Task: estimate the r2SCAN result for a Zn atom (bonded to 4 O; 2.54 Å from the defect) at interstitial H (charge -1; as a hydroxyl; nearest metals Zn at 2.2 Å, Zn at 2.4 Å, Zn at 2.5 Å, Zn at 2.5 Å and Zn at 2.6 Å) in amorphous In-Zn oxide (In:Zn = 1:2) (remark: not checked against measurements; a learned potential made the glass; it may ionize in a larger cell; metals trap two of the electrons, and in HSE06 such forms are almost never as stable as charge +1; includes a lasting rearrangement of the glass; without the cell's charged background, about 0.2 eV higher per unit of positive charge; with the core hole its sign may differ).
Answer: initial-state Zn 1s binding-energy shift (relative to its element's mean in the defect-free film) -0.07 eV and initial-state Zn 1s binding-energy shift (relative to the same atom without the defect) 0.25 eV

Q: What does r2SCAN give for a Zn atom (bonded to 4 O; to 5 O without the defect; 2.29 Å from the defect) at an O vacancy (charge 0; the missing O was bonded to 1 In and 3 Zn; nearest metals In at 1.9 Å, Zn at 2.0 Å, Zn at 2.3 Å, Zn at 2.4 Å and In at 2.9 Å) in a-In-Zn-O (cation ratio In:Zn = 1:1) (remark: not checked against measurements; a learned potential made the glass; it may ionize in a larger cell; with the core hole its sign may differ)?
A: The initial-state Zn 1s binding-energy shift (relative to its element's mean in the defect-free film) is 0.29 eV and the initial-state Zn 1s binding-energy shift (relative to the same atom without the defect) is 0.49 eV.

Q: What does r2SCAN give for a Zn atom (bonded to 4 O; 2.97 Å from the defect) at an O vacancy (charge +2; the missing O was bonded to 1 In, 2 Ga and 1 Zn; nearest metals In at 2.0 Å, Ga at 2.3 Å, Zn at 2.4 Å, Ga at 2.4 Å and In at 2.7 Å) in amorphous indium gallium zinc oxide with an atomic ratio of In:Ga:Zn = 1:3:2 (remark: not checked against measurements; a learned potential made the glass; includes a lasting rearrangement of the glass; without the cell's charged background, about 0.2 eV higher per unit of positive charge; with the core hole its sign may differ)?
A: The initial-state Zn 1s binding-energy shift (relative to its element's mean in the defect-free film) is 0.08 eV and the initial-state Zn 1s binding-energy shift (relative to the same atom without the defect) is -0.10 eV.

Task: estimate the r2SCAN result for a Zn atom (bonded to 4 O; 2.79 Å from the defect) at an O vacancy (charge +2; the missing O was bonded to 4 Zn; nearest metals Zn at 1.5 Å, Zn at 1.9 Å, Zn at 2.8 Å, Zn at 2.9 Å and Zn at 3.0 Å) in amorphous In-Zn oxide (In:Zn = 1:3) (remark: not checked against measurements; a learned potential made the glass; includes a lasting rearrangement of the glass; without the cell's charged background, about 0.2 eV higher per unit of positive charge; with the core hole its sign may differ).
Answer: initial-state Zn 1s binding-energy shift (relative to its element's mean in the defect-free film) 0.18 eV and initial-state Zn 1s binding-energy shift (relative to the same atom without the defect) 0.46 eV

Q: What does r2SCAN give for a Zn atom (bonded to 4 O; 2.84 Å from the defect) at an O vacancy (charge +2; the missing O was bonded to 1 Ga and 3 Zn; nearest metals Zn at 2.0 Å, Zn at 2.5 Å, Zn at 2.8 Å, Zn at 2.8 Å and Ga at 3.0 Å) in amorphous indium gallium zinc oxide with an atomic ratio of In:Ga:Zn = 1:3:6 (remark: not checked against measurements; a learned potential made the glass; includes a lasting rearrangement of the glass; without the cell's charged background, about 0.2 eV higher per unit of positive charge; with the core hole its sign may differ)?
A: The initial-state Zn 1s binding-energy shift (relative to its element's mean in the defect-free film) is -0.06 eV and the initial-state Zn 1s binding-energy shift (relative to the same atom without the defect) is 0.24 eV.

Q: What does r2SCAN give for a Zn atom (bonded to 4 O; 3.38 Å from the defect) at an O vacancy holding two H (charge 0; as two H on metals; the missing O was bonded to 1 In, 1 Ga and 1 Zn; nearest metals Zn at 1.8 Å, Ga at 2.1 Å, In at 2.6 Å, Ga at 3.1 Å and Ga at 3.2 Å) in amorphous indium gallium zinc oxide with an atomic ratio of In:Ga:Zn = 1:2:1 (remark: not checked against measurements; a learned potential made the glass; with the core hole its sign may differ)?
A: The initial-state Zn 1s binding-energy shift (relative to its element's mean in the defect-free film) is 0.46 eV and the initial-state Zn 1s binding-energy shift (relative to the same atom without the defect) is 0.14 eV.

Task: estimate the r2SCAN result for a Zn atom (bonded to 4 O; to 5 O without the defect; 2.33 Å from the defect) at an O vacancy (charge +2; the missing O was bonded to 1 Ga and 3 Zn; nearest metals Zn at 2.3 Å, Zn at 2.8 Å, Zn at 3.3 Å, Zn at 3.3 Å and Zn at 3.6 Å) in a-Ga-Zn-O (cation ratio Ga:Zn = 1:2) (remark: not checked against measurements; a learned potential made the glass; includes a lasting rearrangement of the glass; without the cell's charged background, about 0.2 eV higher per unit of positive charge; with the core hole its sign may differ).
Answer: initial-state Zn 1s binding-energy shift (relative to its element's mean in the defect-free film) 0.42 eV and initial-state Zn 1s binding-energy shift (relative to the same atom without the defect) 0.45 eV

Q: What does r2SCAN give for a Zn atom (bonded to 4 O; 3.89 Å from the defect) at an O vacancy (charge 0; the missing O was bonded to 4 Zn; nearest metals Zn at 1.6 Å, Zn at 1.7 Å, Zn at 1.8 Å, Zn at 2.0 Å and Zn at 3.4 Å) in amorphous In-Zn oxide (In:Zn = 1:5) (remark: not checked against measurements; a learned potential made the glass; with the core hole its sign may differ)?
A: The initial-state Zn 1s binding-energy shift (relative to its element's mean in the defect-free film) is -0.01 eV and the initial-state Zn 1s binding-energy shift (relative to the same atom without the defect) is 0.08 eV.

Task: estimate the r2SCAN result for a Zn atom (bonded to 4 O; 3.82 Å from the defect) at an O vacancy holding one H (charge -1; as H on metal; the missing O was bonded to 4 Zn; nearest metals Zn at 1.6 Å, Zn at 1.8 Å, Zn at 1.8 Å, Zn at 2.5 Å and Zn at 3.4 Å) in a-Ga-Zn-O (cation ratio Ga:Zn = 1:5) (remark: not checked against measurements; a learned potential made the glass; metals trap two of the electrons, and in HSE06 such forms are almost never as stable as charge +1; without the cell's charged background, about 0.2 eV higher per unit of positive charge; with the core hole its sign may differ).
Answer: initial-state Zn 1s binding-energy shift (relative to its element's mean in the defect-free film) -0.10 eV and initial-state Zn 1s binding-energy shift (relative to the same atom without the defect) 0.01 eV

Q: What does r2SCAN give for a Zn atom (bonded to 5 O; 3.83 Å from the defect) at interstitial H (charge -1; as H on metal; nearest metals Ga at 1.6 Å, Zn at 1.8 Å, Ga at 2.8 Å, Ga at 2.9 Å and In at 3.1 Å) in amorphous In-Ga-Zn oxide (In:Ga:Zn = 1:4:1) (remark: not checked against measurements; a learned potential made the glass; usually not the lowest form at this charge; includes a lasting rearrangement of the glass; without the cell's charged background, about 0.2 eV higher per unit of positive charge; with the core hole its sign may differ)?
A: The initial-state Zn 1s binding-energy shift (relative to its element's mean in the defect-free film) is -0.67 eV and the initial-state Zn 1s binding-energy shift (relative to the same atom without the defect) is -0.13 eV.

Task: estimate the r2SCAN result for a Zn atom (bonded to 4 O; to 5 O without the defect; 2.84 Å from the defect) at interstitial H (charge +1; as a hydroxyl; nearest metals In at 2.6 Å, In at 2.6 Å, In at 2.6 Å, In at 2.8 Å and Zn at 2.8 Å) in a-In-Zn-O (cation ratio In:Zn = 5:1) (remark: not checked against measurements; a learned potential made the glass; includes a lasting rearrangement of the glass; without the cell's charged background, about 0.2 eV higher per unit of positive charge; with the core hole its sign may differ).
Answer: initial-state Zn 1s binding-energy shift (relative to its element's mean in the defect-free film) 0.39 eV and initial-state Zn 1s binding-energy shift (relative to the same atom without the defect) 0.15 eV

Task: estimate the r2SCAN result for a Zn atom (bonded to 4 O; 3.43 Å from the defect) at interstitial H (charge -1; as H on metal; nearest metals Zn at 1.6 Å, Zn at 1.7 Å, Ga at 2.8 Å, Ga at 3.3 Å and Zn at 3.4 Å) in a-Ga-Zn-O (cation ratio Ga:Zn = 1:1) (remark: not checked against measurements; a learned potential made the glass; usually not the lowest form at this charge; includes a lasting rearrangement of the glass; without the cell's charged background, about 0.2 eV higher per unit of positive charge; with the core hole its sign may differ).
Answer: initial-state Zn 1s binding-energy shift (relative to its element's mean in the defect-free film) -0.30 eV and initial-state Zn 1s binding-energy shift (relative to the same atom without the defect) -0.15 eV

Task: estimate the r2SCAN result for a Zn atom (bonded to 4 O; 2.24 Å from the defect) at an O vacancy (charge +2; the missing O was bonded to 1 Ga and 3 Zn; nearest metals Zn at 2.2 Å, Ga at 2.2 Å, Zn at 2.2 Å, Zn at 2.6 Å and Ga at 3.2 Å) in amorphous In-Ga-Zn oxide (In:Ga:Zn = 2:1:3) (remark: not checked against measurements; a learned potential made the glass; includes a lasting rearrangement of the glass; without the cell's charged background, about 0.2 eV higher per unit of positive charge; with the core hole its sign may differ).
Answer: initial-state Zn 1s binding-energy shift (relative to its element's mean in the defect-free film) 0.43 eV and initial-state Zn 1s binding-energy shift (relative to the same atom without the defect) 0.50 eV

Task: estimate the r2SCAN result for a Zn atom (bonded to 4 O; 2.28 Å from the defect) at an O vacancy with one H 3.6 Å away (charge -1; as H on metal; the missing O was bonded to 2 In and 2 Zn; the metals nearest to the vacant site are In at 1.8 Å, In at 2.1 Å, Zn at 2.3 Å, Zn at 2.4 Å and In at 3.5 Å) in amorphous indium gallium zinc oxide with an atomic ratio of In:Ga:Zn = 1:1:4 (remark: not checked against measurements; a learned potential made the glass; it may ionize in a larger cell; metals trap two of the electrons, and in HSE06 such forms are almost never as stable as charge +1; without the cell's charged background, about 0.2 eV higher per unit of positive charge; with the core hole its sign may differ).
Answer: initial-state Zn 1s binding-energy shift (relative to its element's mean in the defect-free film) -0.16 eV and initial-state Zn 1s binding-energy shift (relative to the same atom without the defect) -0.12 eV

Task: estimate the r2SCAN result for a Zn atom (with a share of the trapped electrons; neighbours O at 1.95, 1.98 and 2.06 Å; nearest metal Ga at 2.31 Å; 2.45 Å from the defect) at interstitial H (charge -1; as a hydroxyl; nearest metals Zn at 2.2 Å, Zn at 2.5 Å, Ga at 2.5 Å, Ga at 2.7 Å and Ga at 2.7 Å) in amorphous Ga-Zn oxide (Ga:Zn = 2:1) (remark: not checked against measurements; a learned potential made the glass; the structure isn't a minimum in HSE06; metals trap two of the electrons; includes a lasting rearrangement of the glass; without the cell's charged background, about 0.2 eV higher per unit of positive charge; with the core hole its sign may differ).
Answer: initial-state Zn 1s binding-energy shift (relative to its element's mean in the defect-free film) 0.19 eV and initial-state Zn 1s binding-energy shift (relative to the same atom without the defect) 0.15 eV

Q: What does r2SCAN give for a Zn atom (bonded to 5 O; 2.92 Å from the defect) at interstitial H (charge +1; as a hydroxyl; nearest metals Zn at 2.4 Å, In at 2.6 Å, In at 2.7 Å, Zn at 2.9 Å and Zn at 3.0 Å) in amorphous indium gallium zinc oxide with an atomic ratio of In:Ga:Zn = 1:1:2 (remark: not checked against measurements; a learned potential made the glass; without the cell's charged background, about 0.2 eV higher per unit of positive charge; with the core hole its sign may differ)?
A: The initial-state Zn 1s binding-energy shift (relative to its element's mean in the defect-free film) is 0.25 eV and the initial-state Zn 1s binding-energy shift (relative to the same atom without the defect) is 0.11 eV.